{"compound": "Cd₅Zn₃Se₈", "space_group": "P3m1", "system": "neutral v_Se (site 1 of 8), supercell size: 48 atoms, reference: pure elements", "method": "DFT (r2SCAN)", "E_form [eV]": 2.87}
{"compound": "Sr2MgPd3Ge4", "space_group": "C222", "system": "Ba substituting for Sr, 1 in 6", "method": "DFT (r2SCAN)", "density of electronic states g(E) within roughly 0.4 eV on either side of the Fermi level [states/eV per atom]": 0.462}
{"compound": "NpAl₃", "space_group": "Pm3̄m", "system": "neutral v_Al, simulation box of 32 atoms", "method": "DFT (r2SCAN)", "remark": "doubtful: the cells may be in different spin or electronic states, so their differences needn't come from the stated change", "M_tot per cell [μB]": 0.416}
{"compound": "TiPt₂Zn₂", "space_group": "C2/m", "system": "(001) surface, 13.3 Å thin film", "method": "PET-OMat-S (machine-learned potential)", "surface formation energy [J/m²]": 1.29}
{"compound": "Ho₂CF₂", "space_group": "P3̄m1", "method": "DFT (PBEsol)", "atomic volume [Å³/atom]": 14.4}
{"compound": "TiTaNbMo₆", "space_group": "Fmm2", "method": "DFT (PBEsol)", "atomic volume [Å³/atom]": 15.8}
{"compound": "YPd₂ZnGa₂", "space_group": "P3̄m1", "method": "PET-MAD-S 1.6 (machine-learned potential)", "formation energy per atom [eV atom⁻¹]": -0.72}
{"compound": "Ta2W2MoRu5", "space_group": "P2/m", "system": "neutral Mo-on-Ru antisite (next to 6 Ru, 4 Ta and 4 W), 30-atom cell", "method": "DFT (PBEsol)", "density of electronic states g(E) within roughly 0.4 eV on either side of the Fermi level [states/eV per atom]": 0.546}
{"compound": "Zr₂TiGa₂", "space_group": "P4/mbm", "system": "(100) surface, 7.0 Å thin film", "method": "hybrid DFT (HSE06)", "density of electronic states g(E) within roughly 0.2 eV on either side of the Fermi level [states/eV per atom]": 0.446, "spin polarization P close to the Fermi level [%]": -10.52, "largest local magnetic moment (spin contribution) [μB]": 1.266}
{"compound": "Mg₂Cd₂ZnS₅", "space_group": "Cm", "method": "DFT (PBEsol)", "incompressibility [GPa]": 62}
{"compound": "Y₂CrMoCSi₂", "space_group": "Cm", "system": "(010) surface, 3.7 Å thin film", "method": "DFT (PBEsol)", "density of electronic states g(E) within roughly 0.2 eV on either side of the Fermi level [states/eV per atom]": 0.763}
{"compound": "Mg3Cd3Zn2O8", "space_group": "C2/m", "system": "In substituting for Zn, 1 in 4", "method": "hybrid DFT (HSE06)", "computed maximum gap around the Fermi energy [eV]": 2.269, "computed gap between the highest occupied and lowest unoccupied levels [eV]": 0.000}